When Mg3LiCu2 [No. 123] (keeping the Mg3LiAg2 lattice) is calculated with DFT-PBEsol, the theoretical energy band gap is 0.00 eV.
When Sc4P2SbAsO16 [Immm] (-2.4% uniaxial strain along [010]) is calculated with DFT-PBEsol, the theoretical min. direct gap is 0.768 eV.